- anatase TiO2 co-doped with 2 In and 2 Sb on Ti sites per 8 formula units, lowest in energy of the arrangements tried, cell shape and volume relaxed: HSE06 on r2SCAN+rVV10 geometries (remark: the same calculation in r2SCAN+rVV10 missed its lab check; these methods wrongly put other TiO2 phases below rutile) E_rel (rutile reference) 39.9 meV per formula unit
- anatase TiO2:In,F (1 In replacing Ti, 1 F replacing O, 8-formula-unit cell), lowest in energy of the arrangements tried, cell shape and volume relaxed: DFT (LDA) (remark: the same calculation in r2SCAN+rVV10 missed its lab check; these methods wrongly put other TiO2 phases below rutile) E_rel (rutile reference) 7.8 meV per formula unit
- anatase TiO2 with 2 Ta for Ti and 2 N for O in 8 formula units, lowest arrangement found, stress-free: DFT-PBEsol (remark: the same calculation in r2SCAN+rVV10 missed its lab check; these methods wrongly put other TiO2 phases below rutile) E_rel (rutile reference) -83.5 meV per formula unit
- Y/Mo-substituted TiO2 with the α-PbO2 crystal structure (2 Ti-site Y and 1 Ti-site Mo per 8 f.u.), lowest in energy of the arrangements tried, cell shape and volume relaxed: DFT-PBEsol (remark: the same calculation in r2SCAN+rVV10 missed its lab check; the α-PbO2-type cell is partly reconstructed; these methods wrongly put other TiO2 phases below rutile; the α-PbO2-type cell's phonons weren't tested) E_rel (rutile reference) -175.8 meV per formula unit
- anatase TiO2 co-doped with 1 Mg and 1 W on Ti sites per 8 formula units, lowest in energy of the arrangements tried, cell shape and volume relaxed: HSE06 on r2SCAN+rVV10 geometries (remark: the same calculation in r2SCAN+rVV10 missed its lab check; these methods wrongly put other TiO2 phases below rutile) E_rel (rutile reference) -104.1 meV per formula unit
- anatase TiO2 co-doped with 2 La and 1 W on Ti sites per 8 formula units, lowest in energy of the arrangements tried, cell shape and volume relaxed: DFT-PBEsol (remark: the same calculation in r2SCAN+rVV10 missed its lab check; the rutile cell is partly reconstructed; the anatase cell is probably only metastable; the anatase cell is partly reconstructed; these methods wrongly put other TiO2 phases below rutile) E_rel (rutile reference) -117.9 meV per formula unit
- C-substituted α-PbO2-type TiO2 (1 C_Ti per 8 f.u.), at zero stress: r2SCAN+rVV10 (remark: this method missed its lab check; these methods wrongly put other TiO2 phases below rutile; the α-PbO2-type cell's phonons weren't tested) E_rel (rutile reference) 24.3 meV per formula unit
- Zr-substituted α-PbO2-type TiO2 (1 Zr_Ti per 8 f.u.), at zero stress: r2SCAN+rVV10 (remark: this method missed its lab check; these methods wrongly put other TiO2 phases below rutile; the α-PbO2-type cell's phonons weren't tested) E_rel (rutile reference) -47.7 meV per formula unit
- TiO2:N (anatase, 2 N in place of O plus 1 vacant O site per 8 f.u.), lowest in energy of the arrangements tried, cell shape and volume relaxed: DFT-PBEsol (remark: the same calculation in r2SCAN+rVV10 missed its lab check; these methods wrongly put other TiO2 phases below rutile) E_rel (rutile reference) -120.6 meV per formula unit
- α-PbO2-structured TiO2 with 2 Ti replaced by V and 2 O replaced by N in a cell of 8 formula units, lowest in energy of the arrangements tried, cell shape and volume relaxed: DFT (LDA) (remark: the same calculation in r2SCAN+rVV10 missed its lab check; these methods wrongly put other TiO2 phases below rutile; the α-PbO2-type cell's phonons weren't tested) E_rel (rutile reference) -18.3 meV per formula unit
- Zr-alloyed anatase TiO2 with 1 Zr on the Ti sublattice per 16 formula units, at zero stress: DFT-PBEsol (remark: the same calculation in r2SCAN+rVV10 missed its lab check; these methods wrongly put other TiO2 phases below rutile) E_rel (rutile reference) -63.4 meV per formula unit
- brookite TiO2 with 1 Al for Ti and 1 V for Ti in 8 formula units, lowest arrangement found, stress-free: r2SCAN+rVV10 (remark: this method missed its lab check; these methods wrongly put other TiO2 phases below rutile; the brookite cell's phonons weren't tested) E_rel (rutile reference) -4.4 meV per formula unit
- anatase TiO2:Sr,H (1 Sr replacing Ti, 2 interstitial H, 16-formula-unit cell), lowest in energy of the arrangements tried, cell shape and volume relaxed: DFT-PBEsol (remark: the same calculation in r2SCAN+rVV10 missed its lab check; the rutile cell can't hold a distortion that may lower it; these methods wrongly put other TiO2 phases below rutile) E_rel (rutile reference) -70.9 meV per formula unit
- (Y, Cl)-codoped TiO2 in the α-PbO2 structure (2 Y_Ti + 2 Cl_O in 8 f.u.), lowest in energy of the arrangements tried, cell shape and volume relaxed: DFT-PBEsol (remark: the same calculation in r2SCAN+rVV10 missed its lab check; the α-PbO2-type cell is probably only metastable; the α-PbO2-type cell is partly reconstructed; these methods wrongly put other TiO2 phases below rutile; the α-PbO2-type cell's phonons weren't tested) E_rel (rutile reference) -70.4 meV per formula unit
- brookite SnO2, at zero stress: HSE06 on r2SCAN+rVV10 geometries (remark: the same calculation in r2SCAN+rVV10 missed its lab check; the brookite cell's phonons weren't tested) E_rel (rutile reference) 166.6 meV per formula unit
- Nd-doped brookite TiO2 (2 Nd on Ti sites and 1 oxygen vacancy per 8 f.u.), lowest in energy of the arrangements tried, cell shape and volume relaxed: r2SCAN+rVV10 (remark: this method missed its lab check; the rutile cell is partly reconstructed; the brookite cell is probably only metastable; the brookite cell is partly reconstructed; these methods wrongly put other TiO2 phases below rutile; the brookite cell's phonons weren't tested) E_rel (rutile reference) -102.6 meV per formula unit